Simulation summary

Q: What does r2SCAN give for Y₄PdAg₂Al [R-3m]?
A: The C11 is 116 GPa, the C12 is 63.1 GPa, the C13 is 48.4 GPa, the C33 is 131 GPa, the C44 is 31.2 GPa and the C14 is -5.6 GPa.

Q: What does r²SCAN+rVV10 give for Ba₄PtN [C2/m]?
A: The C46 is -0.8 GPa.

Task: estimate the r2SCAN result for AuGaS₂ [Cc].
Answer: C44 21.0 GPa, C55 35.6 GPa, C66 23.6 GPa, C15 12.9 GPa, C25 5.4 GPa and C35 7.0 GPa

Task: estimate the r²SCAN+U result for Sc₂V₂O₇ [P-1].
Answer: C44 61.2 GPa, C55 62.4 GPa, C66 50.3 GPa, C14 4.8 GPa, C15 -2.0 GPa and C16 -23.5 GPa

Q: What does r²SCAN+rVV10 give for Ca₂LaScSe₄ [P2/m]?
A: The C44 is 55.7 GPa, the C55 is 55.2 GPa, the C66 is 42.2 GPa, the C15 is -20.1 GPa, the C25 is 21.0 GPa and the C35 is 0.7 GPa.

Task: estimate the r²SCAN+rVV10 result for C18H30O2 [P-1].
Answer: C44 4.5 GPa, C55 9.7 GPa, C66 8.2 GPa, C14 -0.3 GPa, C15 0.8 GPa and C16 -0.7 GPa

Q: What does r2SCAN give for Ag₂CuSnS₄ [I-4]?
A: The C16 is -0.6 GPa.

Q: What does r2SCAN give for Sc₄RhCu₂Ga [R-3m]?
A: The C11 is 169 GPa, the C12 is 80.6 GPa, the C13 is 62.1 GPa, the C33 is 189 GPa, the C44 is 44.9 GPa and the C14 is -11.8 GPa.

Task: estimate the r2SCAN result for ordered Sr₀.₁₈₇₅Ca₀.₈₁₂₅ [Amm2].
Answer: C11 19.6 GPa, C12 14.5 GPa, C13 14.5 GPa, C22 21.4 GPa, C23 13.4 GPa and C33 21.2 GPa

Task: estimate the r²SCAN+rVV10 result for CeBr₂Cl₆ [C2/c].
Answer: C11 18.3 GPa, C12 2.9 GPa, C13 4.8 GPa, C22 20.3 GPa, C23 6.7 GPa and C33 19.2 GPa

Q: What does r²SCAN+rVV10 give for CsEuPSe₄ [P2₁/m]?
A: The C44 is 10.8 GPa, the C55 is 4.4 GPa, the C66 is 3.0 GPa, the C15 is -5.6 GPa, the C25 is 0.2 GPa and the C35 is 2.4 GPa.

Q: What does r²SCAN+U give for Ba3Ti2MoO9 [C2/m]?
A: The C11 is 307 GPa, the C12 is 101 GPa, the C13 is 114 GPa, the C22 is 335 GPa, the C23 is 95.6 GPa and the C33 is 321 GPa.